| Formula | Space group | System | Method | Remark | Result |
|---|---|---|---|---|---|
| HfZrO4 | Pc | vacancy of O next to interstitial H, on the O site with 1 Hf + 2 Zr neighbours at a mean 2.11 Å, net spin 0 μB at charge +1 and 1 μB at charge 0 | HSE06 | one charge is never the lowest (negative U) | (+/0) defect level above the top of the valence band 5.00 eV; (+/0) defect level below the bottom of the conduction band 0.62 eV |
| Mg3CdTe4 | P-43m | point defect I(Te), atomically ordered alloy | DD-RSH-CAM | spin-orbit coupling matters here, and is left out; this method missed its lab check | (+/-) defect level above the top of the valence band 3.02 eV; (+/-) defect level below the bottom of the conduction band 0.34 eV |
| tetragonal lead titanium oxide | P4mm | point defect Mo(i) | DD-RSH-CAM | a lower state may be missing; less sure for a partly filled d or f shell; a charge may not be stable; this method missed its lab check | (2+/+) defect level above the top of the valence band 2.63 eV; (2+/+) defect level below the bottom of the conduction band 1.23 eV; (+/0) defect level above the top of the valence band 2.78 eV; (+/0) defect level below the bottom of the conduction band 1.08 eV |
| monoclinic zirconium oxide | - | Ge(Zr)-Nb(Zr) pair, ground-state configuration in each charge state | r2SCAN | its two charges lie on unlike sites or axes; not checked against measurements | (+/-) defect level above the top of the valence band 2.91 eV; pressure coefficient of the (+1/-1) charge transition level with respect to the valence band edge 42 meV/GPa; shift per unit pressure of the (+1/-1) trap depth measured from the conduction band edge, E_C − E_T -41 meV/GPa |
| P substituting for S in an isolated 2H-WS2 monolayer biaxially stretched by 4% | - | - | r2SCAN+rVV10 | such values missed their lab check | (0/-) defect level above the top of the valence band 0.48 eV; (0/-) defect level below the bottom of the conduction band 0.54 eV; Fermi-level position of the 0/-1 charge-state transition, with the vacuum level as zero -5.21 eV |
| ZrSiO4 | I41/amd | interstitial Mn | HSE06 | a lower state may be missing; less sure for a partly filled d or f shell; a charge may not be stable; the carriers may be the host's own; the host's gap may be too narrow; this method missed its lab check | (0/3-) defect level above the top of the valence band 6.29 eV; (0/3-) defect level below the bottom of the conduction band 0.17 eV |
| single Rh impurity in carbon-doped silicon oxide (SiCOH) with 25% CH2 bridging | - | energetically preferred site of each cell, arithmetic mean over cells | PBEsol on r2SCAN geometries | not checked against measurements; the glass is a bond-switching model | (0/-) defect level above the top of the valence band 2.78 eV |
| 2H-molybdenum diselenide | P63/mmc | point defect K(Mo) | r2SCAN+rVV10 with HSE06 band edges | not converged with the cell's size; a charge may not be stable | (+/0) defect level above the top of the valence band 0.15 eV; (+/0) defect level below the bottom of the conduction band 1.25 eV |
| Zn4SeS3 | P-43m | Y on Zn's site, an ordered alloy | r2SCAN with HSE06 band edges | a charge may not be stable; less sure for a partly filled d or f shell; the host's gap may be too narrow; the carriers may be the host's own; this method missed its lab check | (+/-) defect level above the top of the valence band 2.96 eV; (+/-) defect level below the bottom of the conduction band 0.07 eV |
| 2H-molybdenum ditelluride | - | point defect Ce(Mo) | HSE06 | less sure for a partly filled d or f shell; not checked against measurements | (0/-) defect level above the top of the valence band 0.28 eV; (0/-) defect level below the bottom of the conduction band 0.93 eV; (-/2-) defect level above the top of the valence band 0.63 eV; (-/2-) defect level below the bottom of the conduction band 0.58 eV |
| anatase (titania) | - | point defect N(O), total spin moment of 2 μB in the +3 charge state and 1 μB in the +2 charge state, with a metastable structure in the +3 charge state | r2SCAN | one charge is never the lowest (negative U); a lower electronic state was found; this method missed its lab check | (3+/2+) defect level above the top of the valence band 0.56 eV; (3+/2+) defect level below the bottom of the conduction band 1.97 eV |
| In3AlAs4 | P-43m | point defect Sr(In), atomically ordered alloy | r2SCAN+rVV10 with HSE06 band edges + a polaron self-interaction correction | spin-orbit coupling matters here, and is left out; may be too deep; this method missed its lab check | (0/-) defect level above the top of the valence band 0.39 eV; (0/-) defect level below the bottom of the conduction band 0.65 eV |